Computed values

Q: What does LDA give for PbSnSi4Ge6 (#25) (SL with (m, n) = (1, 1))?
A: The Voigt–Reuss–Hill shear modulus is 50.40 GPa, the E_VRH is 122.7 GPa, the isotropic Poisson ratio (VRH) is 0.218, the longitudinal acoustic velocity (polycrystalline average) is 5.128 km s⁻¹, the transverse sound velocity v_t of the polycrystalline aggregate is 3.080 km s⁻¹ and the Debye temperature from elastic constants is 357.9 K.

Q: What does GGA-PBEsol give for PtAg (#156) (SL with (m, n) = (2, 2))?
A: The calculated band gap is 0.00 eV.

Q: What does r²SCAN give for a sheet of ZrSSe (remark: doubtful: it includes the strain energy of another functional's geometry)?
A: The formation energy per atom is -1.69 eV atom⁻¹.

Task: estimate the GGA-PBE result for a 2D sheet of WSSe (parallel-stacked bilayer, S on top of W) (remark: doubtful).
Answer: ionization potential (IP) 4.27 eV

Task: estimate the GGA-PBEsol result for Al3PSb2 (#44).
Answer: atomic volume 25.9 Å3/atom

Task: estimate the LDA result for a sheet of PtTe2.
Answer: electron affinity 4.33 eV

Q: What does GGA-PBEsol give for IrCo (#187) (SL with (m, n) = (1, 1)) (remark: not the ground state; doubtful)?
A: The intraband plasma frequency ω_p (isotropic average) is 6.421 eV, the ħω_p,c is 6.640 eV and the (ρλ)_c is 3.802 10⁻¹⁶ Ω m².

Q: What does GGA-PBE give for AlCuPtAg (#123) (SL with (m, n) = (1, 1))?
A: The electronic DOS in a window of about ±0.4 eV centered on the Fermi energy is 0.288 states/eV per atom.

Q: What does SevenNet-l3i5 (machine-learned potential) give for ZnMgPI (#6) (SL with (m, n) = (3, 3))?
A: The atomic volume is 28.2 Å3/atom.

Q: What does LDA give for a sheet of C (remark: doubtful)?
A: The work function Φ is 4.65 eV.

Q: What does GGA-PBE give for TaVO4 (#119)?
A: The magnetic moment is 0.33 μ_B/atom.

Q: What does rSCAN give for beta-W-type InNb3?
A: The electronic DOS in a window of about ±0.4 eV centered on the Fermi energy is 1.253 states/eV per atom.

Task: estimate the r²SCAN result for a 2D sheet of indium monoselenide (two monolayers stacked with a 180° twist, selenium above selenium).
Answer: electron affinity 4.41 eV

Q: What does GGA-PBE give for PtPdGe2 (#14) (SL with (m, n) = (2, 2))?
A: The electronic DOS in a window of about ±0.4 eV centered on the Fermi energy is 0.293 states/eV per atom.

Task: estimate the TPSS result for TaNbMo2As4 (P-1) (2 + 2 superlattice).
Answer: calculated band gap 0.00 eV

Q: What does GGA-PBE give for ordered Mo0.5W0.5Ru2Co (#187) (SL with (m, n) = (1, 1))?
A: The formation energy per atom is 0.14 eV atom⁻¹.

Task: estimate the MACE-MPA-0 (machine-learned potential) result for Sr2Pd4As2SbP (P4mm) (1 + 1 superlattice).
Answer: Voigt–Reuss–Hill shear modulus 25.89 GPa, E_VRH 69.44 GPa, isotropic Poisson ratio (VRH) 0.341, longitudinal acoustic velocity (polycrystalline average) 3.848 km s⁻¹, transverse sound velocity v_t of the polycrystalline aggregate 1.889 km s⁻¹ and Debye temperature from elastic constants 230.1 K

Q: What does PET-OMAD-S (machine-learned potential) give for ordered In0.25Ga0.75As0.5Sb0.5 (#6)?
A: The atomic volume is 26.9 Å3/atom.

Q: What does HSE06@PBE give for InGa2N3 (Imm2)?
A: The calculated band gap is 1.62 eV.

Task: estimate the GGA-PBEsol result for ordered Cd0.5Hg0.5Se (#156).
Answer: a 4.329 Å, cell parameter along the c axis 7.062 Å, density 6.823 g/cc, mean NN distance 2.647 Å and average distance between Cd and its 4 nearest neighbours 2.643 Å

Task: estimate the PET-OMAD-S (machine-learned potential) result for PtSnPd2Te4 (#2) (SL with (m, n) = (2, 2)).
Answer: Voigt–Reuss–Hill shear modulus 17.47 GPa and E_VRH 47.60 GPa

Q: What does r2SCAN+D3(BJ) give for a 2D sheet of tantalum disulfide (parallel-stacked bilayer, S on top of Ta)?
A: The a is 3.368 Å, the mean NN distance is 2.466 Å, the vertical distance between the top and bottom atoms is 9.090 Å and the center-to-center interlayer distance is 6.053 Å.

Q: What does HSEsol give for a sheet of SnO2 (two layers, turned 180°, O over Sn)?
A: The calculated smallest valence-to-conduction band gap at the same k-point is 4.019 eV.

Task: estimate the GGA-PBE result for NiCoFeMn (#59) (SL with (m, n) = (1, 1)).
Answer: average distance between Ni and its 8 nearest neighbours 2.469 Å